DFT results

When Mg3Pd4Al2(10-11) in P-3m1, #164 (film 10.3 angstroms in thickness) is calculated with HSE03, the average DOS within approximately ±0.2 eV of the Fermi level is 0.350 states/eV per atom.
When Ag3Br2Cl2 in P-1, #2 is calculated with GGA-PBEsol (remark: without LO-TO splitting), the top zone-centre optical mode is 224 1/cm.
When a platinum-for-nickel substitution in RhNi2Zn3 in P4/mmm, #123 (sublattice concentration 1/8) is calculated with HSE06 hybrid DFT, the energy of substitution is -0.93 eV.
When ZrTiGe2O8 in I-4, #82 is calculated with WC (remark: doubtful: it includes the strain energy of another functional's geometry), the ΔH_mix relative to ZrGeO4 (I41/a) and TiGeO4 (I41/a) is 15.17 meV/atom.
We ran N12-SX on the (110) surface of HgZnSe2 in I-42d (4.2 Å film) and found that its ionisation energy is 5.96 eV.
When Ta substituting for V in Ti2VMo5 in I4/mmm (1 in 4) is calculated with r2SCAN meta-GGA, the average DOS within approximately ±0.4 eV of the Fermi level is 1.010 states/eV per atom.
When W2Ta5Mo in P4/mmm, #123 is calculated with PET-OMat-S (machine-learned potential), the atomic volume is 17.3 Å3/atom.
We ran RS-DDH on a neutral vacancy on the aluminum sublattice (site 4 of 4) in SrAl6HfO12 in C2, #5 (40 atoms/cell) (remark: doubtful) and found that its calculated largest gap near EF is 2.709 eV.